{"compound": "In3Ga3NP4As", "space_group": "P1", "system": "-0.75% biaxial strain in the (010) plane", "method": "PET-OMAD-S+D3(BJ) (machine-learned potential)", "energy relative to the unstrained structure [meV/atom]": 1.053, "average of the two in-plane principal stresses (tension taken as positive) [GPa]": -1.074}
{"compound": "inverse spinel dimagnesium titanate", "space_group": "Imma", "system": "under biaxial strain of +3% in the (010) plane, other dimensions fixed", "method": "PBEsol", "energy relative to the unstrained structure [meV/atom]": 19.32, "average of the two in-plane principal stresses (tension taken as positive) [GPa]": 9.384}